When Fe<sub>2</sub>Rh<sub>3</sub>Au<sub>3</sub>Al<sub>4</sub> (I4/mmm, no. 139) is calculated with MACE-MPA-0 (machine-learned potential) (remark: doubtful: it relaxed to a cell whose proportions differ from the given one's by over 8%), the G<sub>VRH</sub> is 49.48 GPa, the VRH-averaged elastic modulus E is 134.9 GPa, the highest Gamma-point phonon wavenumber of the calculated cell is 302.7 cm^-1, the Poisson's ratio ν<sub>H</sub> in the Hill approximation is 0.363, the v<sub>L</sub> (polycrystal) is 4.650 km s⁻¹ and the isotropic aggregate V<sub>S</sub> is 2.157 km s⁻¹.
When In2SiS (P-4m2) is calculated with PET-OMAD-S+D3(BJ) (machine-learned potential), the G<sub>VRH</sub> is 21.32 GPa, the VRH-averaged elastic modulus E is 56.53 GPa, the elastic stiffness coefficient c<sub>11</sub> is 95.75 GPa, the elastic stiffness coefficient c<sub>12</sub> is 36.68 GPa, the elastic stiffness coefficient c<sub>13</sub> is 45.95 GPa and the elastic stiffness coefficient c<sub>33</sub> is 55.25 GPa.
When PtCoGe (P3m1, no. 156) is calculated with SevenNet-l3i5 (machine-learned potential), the G<sub>VRH</sub> is 16.11 GPa, the VRH-averaged elastic modulus E is 46.84 GPa, the elastic stiffness coefficient c<sub>11</sub> is 236.1 GPa, the elastic stiffness coefficient c<sub>12</sub> is 191.9 GPa, the elastic stiffness coefficient c<sub>13</sub> is 147.2 GPa and the elastic stiffness coefficient c<sub>33</sub> is 159.0 GPa.
When Hf<sub>3</sub>TiIn (Cmcm, no. 63) is calculated with MACE-MPA-0 (machine-learned potential), the G<sub>VRH</sub> is 42.45 GPa, the VRH-averaged elastic modulus E is 113.1 GPa and the Poisson's ratio ν<sub>H</sub> in the Hill approximation is 0.332.
When Mn<sub>3</sub>Ir<sub>3</sub>Co<sub>3</sub>PbSi<sub>2</sub> (Imm2, no. 44) is calculated with MACE-MPA-0 (machine-learned potential), the G<sub>VRH</sub> is 62.63 GPa, the VRH-averaged elastic modulus E is 169.8 GPa, the Poisson's ratio ν<sub>H</sub> in the Hill approximation is 0.356, the v<sub>L</sub> (polycrystal) is 4.819 km s⁻¹, the isotropic aggregate V<sub>S</sub> is 2.281 km s⁻¹ and the θ<sub>D</sub> from elastic constants is 320.2 K.
When Pt<sub>4</sub>Au<sub>3</sub> (R-3m, no. 166) is calculated with EAM (force field), the G<sub>VRH</sub> is 35.12 GPa, the VRH-averaged elastic modulus E is 99.46 GPa, the elastic stiffness coefficient c<sub>11</sub> is 290.2 GPa, the elastic stiffness coefficient c<sub>12</sub> is 192.8 GPa, the elastic stiffness coefficient c<sub>13</sub> is 157.2 GPa and the elastic stiffness coefficient c<sub>33</sub> is 217.9 GPa.
When ordered Cd<sub>0.8</sub>Zn<sub>0.2</sub>Se<sub>0.2</sub>Te<sub>0.8</sub> (I-4m2, no. 119) is calculated with Stillinger-Weber (force field), the G<sub>VRH</sub> is 21.50 GPa, the VRH-averaged elastic modulus E is 55.91 GPa, the elastic stiffness coefficient c<sub>11</sub> is 79.61 GPa, the elastic stiffness coefficient c<sub>12</sub> is 26.53 GPa, the elastic stiffness coefficient c<sub>13</sub> is 34.63 GPa and the elastic stiffness coefficient c<sub>33</sub> is 68.69 GPa.
When PdFePt<sub>5</sub> (Cm, no. 8) is calculated with EAM (force field), the G<sub>VRH</sub> is 68.50 GPa, the VRH-averaged elastic modulus E is 189.6 GPa, the highest Gamma-point phonon wavenumber of the calculated cell is 222.1 cm^-1, the Poisson's ratio ν<sub>H</sub> in the Hill approximation is 0.384, the v<sub>L</sub> (polycrystal) is 4.385 km s⁻¹ and the isotropic aggregate V<sub>S</sub> is 1.906 km s⁻¹.